V2O [P-3m1] by LAK → volume 10.8 Å³/atom